| crystal | symmetry | case | functional | remark | result | lab value |
|---|---|---|---|---|---|---|
| TiAsCl | P3m1 | sheet, 3 layers | PBEsol | doubtful | EA 4.59 eV | - |
| monoclinic SnGe<sub>2</sub>Se<sub>3</sub> (010) surface | Cm, No. 8 | d<sub>slab</sub> = 4.0 Å | PBEsol | - | average nearest-neighbour interatomic distance 2.593 Å; film thickness t from the outermost nuclear positions 1.907 Å; shortest nearest-neighbor distance 2.548 Å | - |
| face-centered cubic Ti (001) surface | - | d<sub>slab</sub> = 18.3 Å | PBEsol | - | average nearest-neighbour interatomic distance 2.812 Å; film thickness t from the outermost nuclear positions 16.01 Å; shortest nearest-neighbor distance 2.750 Å | - |
| HfSe<sub>2</sub> | - | neutral missing Se atom in a sheet, with +1% equibiaxial in-plane strain applied to a 36-atom cell | PBEsol | - | E<sub>vac</sub> − E<sub>F</sub> 4.77 eV | - |
| tetragonal Ba<sub>2</sub>YCu<sub>3</sub>O<sub>8</sub> | P4/mmm, No. 123 | - | r2SCAN | - | N(E) within ~0.4 eV of E<sub>F</sub> 0.420 states/eV per atom | - |
| hexagonal Co<sub>3</sub>Si (0001) surface | P6<sub>3</sub>/mmc, No. 194 | d<sub>slab</sub> = 7.8 Å | PBE | - | N(E) within ~0.2 eV of E<sub>F</sub> 1.606 states/eV per atom | - |
| cubic Ca<sub>3</sub>NbO<sub>4</sub> | Pm-3m, No. 221 | Mg substitutional on Ca, 1 of 12 replaced | PBEsol | - | ΔE<sub>sub</sub> 0.91 eV | - |
| BeCd4Se2Te3 | Cm | (010) surface, 8.7 Å film | r2SCAN | - | average nearest-neighbour interatomic distance 2.534 Å; film thickness t from the outermost nuclear positions 7.545 Å; shortest nearest-neighbor distance 2.138 Å | - |
| 4H-PbI<sub>2</sub> | - | Bi substitutional on Pb, 1 of 8 replaced | PBE+D3(BJ) | - | ΔE<sub>sub</sub> 1.79 eV | - |
| Sn5GeSi4 | Cm | neutral Si vacancy (next to 3 Ge and 1 Sn), 30-atom cell, from the pure elements | PBEsol | - | formation enthalpy -0.57 eV | - |
| RuCoNiSi6 | Imm2 | (100) surface, 5.7 Å film | LDA | - | E<sub>vac</sub> − E<sub>F</sub> 4.91 eV | - |
| trigonal ordered Ge<sub>0.375</sub>Si<sub>0.625</sub> | P3m1, No. 156 | neutral missing Ge atom (site 1 of 3), 32 atoms per supercell | revTPSS | - | calculated energy gap between occupied and unoccupied states 0.000 eV | - |
| rhombohedral ordered MgS<sub>0.5</sub>Se<sub>0.5</sub> (11-20) surface | R-3m, No. 166 | d<sub>slab</sub> = 9.4 Å | HSE06@PBE | - | ionization potential 5.49 eV | - |
| orthorhombic ordered Sn<sub>0.5</sub>Ge<sub>0.5</sub>O<sub>2</sub> (010) surface | Cmmm, No. 65 | d<sub>slab</sub> = 6.6 Å | rigid-ion Morse (force field) | - | surface energy σ 1.78 J/m2 | - |
| Th2SiGeO8 | I-4m2 | neutral Si vacancy, 48-atom cell, from the pure elements | r²SCAN+D3(BJ) | - | formation enthalpy 16.40 eV | - |
| HfMoAs4 | Cm | (010) surface, 6.7 Å film | PET-MAD-S 1.6 (machine-learned potential) | - | surface energy σ 1.51 J/m2 | - |
| rock-salt LaTe | Fm-3m | (110) surface, 13.6 Å film | r2SCAN | doubtful | N(E) within ~0.2 eV of E<sub>F</sub> 0.651 states/eV per atom | - |
| orthorhombic Fe<sub>2</sub>PtPd | Pmmm, No. 47 | - | EAM (force field) | - | cell volume per atom 13.0 A^3/atom | - |
| monoclinic PdNb<sub>2</sub>S<sub>6</sub> | C2/m, No. 12 | 2D slab, 1 monolayer | PBE+D3(BJ) | - | N(E) within ~0.2 eV of E<sub>F</sub> 0.161 states/eV per atom | - |
| monoclinic ordered W<sub>0.5</sub>Mo<sub>0.5</sub>O<sub>2</sub> | Cm, No. 8 | 2D slab, 1 monolayer | r2SCAN | - | ionization potential 6.88 eV | - |
| rock-salt SnSe | - | Sb substitutional on Sn, 1 of 16 replaced | PBE | doubtful: it includes the strain energy of another functional's geometry | ΔE<sub>sub</sub> 0.84 eV | - |
| orthorhombic Ca<sub>3</sub>Al<sub>2</sub>Ge<sub>2</sub> | Immm, No. 71 | - | PBE | - | cell parameter a 4.125 Å; unit cell dimension b 4.566 Å; cell length c 18.64 Å | - |
| InBi2GaO6 | R3 | - | WC | - | cell volume per atom 13.4 A^3/atom | - |
| VO<sub>2</sub> | - | thin film exposing the (100) face, ca. 9 Å thick, outermost oxygen exchanged for sulfur | PBE | - | E<sub>vac</sub> − E<sub>F</sub> 5.91 eV | - |
| hexagonal Na<sub>3</sub>P (0001) surface | - | d<sub>slab</sub> = 8.8 Å | PBE | - | surface energy σ 0.32 J/m2 | - |
| triclinic Si<sub>5</sub>C<sub>7</sub> | P1, No. 1 | - | PBE | - | cell volume per atom 9.3 A^3/atom | - |
| rock-salt LuS (001) surface | - | d<sub>slab</sub> = 15.9 Å | PBEsol | - | surface energy σ 0.67 J/m2 | - |
| tetragonal In<sub>3</sub>AsP<sub>2</sub> (110) surface | P4mm, No. 99 | d<sub>slab</sub> = 5.6 Å | PBEsol | doubtful | DOS at the Fermi level 0.342 states/eV per atom | - |
| BaPb3 | R-3m | (0001) surface, 14.3 Å film | r2SCAN | doubtful: it includes the strain energy of another functional's geometry | surface energy σ 0.38 J/m2 | - |
| WTiN2 | P-3m1 | (10-10) surface, 7.4 Å film | PBE | - | N(E) within ~0.2 eV of E<sub>F</sub> 0.538 states/eV per atom | - |
| cubic RbAu | Pm-3m, No. 221 | Cd substitutional on Au, 1 of 16 replaced | PBE | doubtful | ΔE<sub>sub</sub> 0.41 eV | - |
| monoclinic NiFe | C2/m, No. 12 | - | PBE | - | N(E) within ~0.2 eV of E<sub>F</sub> 0.863 states/eV per atom; average v<sub>F</sub> 3.041 10⁵ m/s; spin polarization near the Fermi level -63.12 %; largest single-site spin moment (m<sub>max</sub>) 2.642 μ_B | Fe0.5Ni0.5 (alloy, Fm-3m): ordered moment 2.6 μB (for Fe, neutron diffraction and magnetometry) |